crystal	system	theory	remark	relative enthalpy at 298 K (vs. separated reactants) [kJ/mol]
reactant-side complex in the gas-phase protolytic ligand exchange Zn(C₂H₅)₂ + CH₃CH(CH₃)OH → Zn(CH₃CH(CH₃)O)(C₂H₅) + C₂H₆	singlet	r2SCAN-D4//ωB97X-D3(BJ)	not checked against measurements	-33.2